Computed values

formula; case; functional; remark; net Bader charge of the core-ionized bromine atom, core-hole charge included [e]; Bader electrons gained by the adsorbate upon core-hole creation (overestimates the charge transfer)
hydroxylated monoclinic HfO2(-111) surface (2.3 terminal OH/nm², 2.3 bridging OH/nm²); Br atom (bonded to Br, and to Hf of the surface) of intact adsorbed Br2, coverage 0.76 per nm²; r²SCAN on r²SCAN+rVV10 geometries; less sure, as electrons probably drifted into a level that the hole pulls down; 0.44; 0.34